formula & symmetry & system & functional & remark & result & observed \\
\hline
2H-BaNiO₃ & - & lead substitutional on nickel, 1 out of 6 & RS-DDH & - & computed widest gap near the Fermi level 3.487 eV; computed gap between filled and empty levels 3.487 eV & - \\
monoclinic Cu₂HgGeS₃Se & Cm & - & HSE06 & - & computed widest gap near the Fermi level 1.022 eV; computed gap between filled and empty levels 1.022 eV & - \\
α-V2O5 & Pmmn & - & PBEsol & - & computed widest gap near the Fermi level 1.646 eV; computed gap between filled and empty levels 1.646 eV & band gap = 2.3 eV \\
tetragonal Na₂WO₄ & I4₁/amd & - & LDA & - & computed widest gap near the Fermi level 4.937 eV; computed gap between filled and empty levels 4.937 eV & - \\
triclinic CsH₂N & P1 & carbon substitutional on nitrogen, 1 out of 8 & RS-DDH & - & computed widest gap near the Fermi level 4.753 eV; computed gap between filled and empty levels 4.753 eV; net spin moment of the cell 1 μB; largest spin moment on one atom 0.410 μB & - \\
monoclinic In₂GeSiO₇ & Cm & - & DD-r2SCANH & - & computed widest gap near the Fermi level 5.808 eV; computed gap between filled and empty levels 5.808 eV & - \\
BaGaGeH & P3m1 & neutral Ge interstitial, 36-atom cell & HSE06 & - & computed widest gap near the Fermi level 0.417 eV; computed gap between filled and empty levels 0.000 eV & - \\
UO2F2 & R-3m & - & rVV10 & - & computed widest gap near the Fermi level 2.231 eV; computed gap between filled and empty levels 2.231 eV & - \\
orthorhombic In₂Ga₃AsSb₄ & Imm2 & neutral antisite gallium on the indium sublattice (next to 2 As and 2 Sb), 30 atoms/cell & HSE06 & - & computed widest gap near the Fermi level 0.260 eV; computed gap between filled and empty levels 0.260 eV & - \\
rhombohedral In₂Ga₃Al₃As₈ & R3m & carbon substitutional on arsenic (site 5 of 8), x_C = 12.5% & HSE06 & doubtful: the run may have ended in a false, metastable or unconverged electronic or spin state & computed widest gap near the Fermi level 0.717 eV & - \\
chalcopyrite CdGeP₂ & - & nickel substitutional on germanium, 1 out of 8 & PBEsol & - & computed widest gap near the Fermi level 0.448 eV; computed gap between filled and empty levels 0.000 eV & undoped CdGeP2 (chalcopyrite, I-42d): band gap = 1.72 eV \\
monoclinic Ga₅AlAs₅Sb & Cm & - & r2SCAN & - & computed widest gap near the Fermi level 0.911 eV; computed gap between filled and empty levels 0.911 eV & - \\
monoclinic Pb₃Se₂Te & P2/m & neutral vacancy on the lead sublattice (site 4 of 4), 24 atoms/cell & HSE06 & - & computed widest gap near the Fermi level 0.867 eV; computed gap between filled and empty levels 0.000 eV & - \\
tetragonal WO₃ & P4̄2₁m & scandium substitutional on tungsten, 1 out of 8 & DD-PBE0 & doubtful & computed widest gap near the Fermi level 1.451 eV & WO3 (P21/c): band gap = 2.7 eV (n-type) \\
rhombohedral Zn₇S₄Se₃ & R3m & arsenic substitutional on selenium (site 1 of 3), 1 out of 9 & HSE06 & - & computed widest gap near the Fermi level 2.030 eV; computed gap between filled and empty levels 0.000 eV & - \\
trigonal SnGeS₂Se₂ & P3m1 & - & HSE06+D3(BJ) & - & computed widest gap near the Fermi level 0.776 eV; computed gap between filled and empty levels 0.776 eV & - \\